Simulation summary

HSE06 hybrid DFT predicts that a substitutional Si impurity at the As site adjacent to a Ga-on-As antisite defect in gallium monoarsenide (GaAs) (charge +1, spin 1, about Cs symmetry, nucleus: As with 4 Ga at 2.42 to 2.47 Å, 4.03 Å from the atom with the most spin, mean of 2 alike) (remark: the ground state is unsure; the isotropic part lacks core polarization; in a test radical the isotropic part was over 25% off the all-electron value) has an A_iso(⁷⁵As) of 7.76 MHz and a ⁷⁵As anisotropic HFCC (A∥ − A_iso)/2 of 11.1 MHz.